compound  case  theory  remark  O 1s binding energy shift relative to defect-free bulk in the initial-state approximation (single atom 3.6 Å from the defect centre) [eV]  O 1s binding energy shift relative to defect-free bulk in the initial-state approximation (single atom 4.3 Å from the defect centre) [eV]  O 1s binding energy shift relative to defect-free bulk in the initial-state approximation (single atom 4.5 Å from the defect centre) [eV]
m-hafnium dioxide  Bi(Hf), charge -1  r²SCAN  such values missed their lab check  -0.22  -0.34  -0.32